Task: estimate the rMGGAC result for Pt3Se4TeS in #8.
Answer: calculated E_g 0.00 eV

Task: estimate the PBEsol result for MgTl2Cl4 in #12.
Answer: mean atomic volume 25.9 Å^3/atom

Q: What does PBEsol give for HfNbAs in #129 (remark: doubtful: the cell is unstable against strain in DFT)?
A: The stiffness matrix element C11 is 177.3 GPa, the stiffness matrix element C12 is 228.4 GPa, the stiffness matrix element C13 is 101.2 GPa, the stiffness matrix element C33 is 331.2 GPa and the stiffness matrix element C44 is 59.53 GPa.

Q: What does HISS give for Ca2VO3 in #71 (uniaxially strained by -1.6% along [010])?
A: The calculated E_g is 4.55 eV.